DFT results

Crystal  Space group  Method  Result
Hf3Ta2Ge3  P63/mcm  r2SCAN  interband ε2 (3 eV) 14; interband ε2 (5 eV) 11
C22H16Cl4CuS18  P-1  r2SCAN+rVV10  volume 15 Å³ per atom